DFT results

Calculations on Cl on C's site next to vanadium (V, which isn't a vacancy) on Si's site in 4H-SiC in P63mc (4H polytype, charge 0, spin 1, on the quasi-cubic site of C and the quasi-cubic site of Si, about Cs symmetry, nucleus: C with 4 Si at 1.87 to 1.89 Å, 4.04 Å from the atom with the most spin, mean of 4 alike) with HSE06 yield an isotropic ¹³C hyperfine coupling a of 2.94 MHz, an axial ¹³C hyperfine coupling b (A∥ = a + 2b) of 0.48 MHz, a net spin on the atom (in its Voronoi cell) of 0.006 electrons, a net s spin on the atom (in its PAW sphere) of 0.001 electrons and a net p spin on the atom (in its PAW sphere) of 0.003 electrons.